tetragonal ZnAl (space group P4/nmm, tetragonal), neutral Al vacancy, 32-atom supercell by r2SCAN+rVV10 (remark: doubtful) -> density of states within about 0.4 eV of the Fermi level 0.333 states/eV per atom
tetragonal Ba2MgGa7 (space group P-4m2, tetragonal), substitutional Ag impurity at the Mg site, 1 of 4 replaced by r2SCAN+D3(BJ) -> density of states within about 0.4 eV of the Fermi level 0.284 states/eV per atom
tetragonal Sc5Pd4Zn (space group P4/mmm, tetragonal) by LDA -> density of states within about 0.4 eV of the Fermi level 0.789 states/eV per atom
monoclinic Sn3Ge8Si3 (space group Cm, monoclinic), substitutional Ga impurity at the Ge site (site 5 of 8), 1 of 16 replaced by BEEF-vdW -> density of states within about 0.4 eV of the Fermi level 0.134 states/eV per atom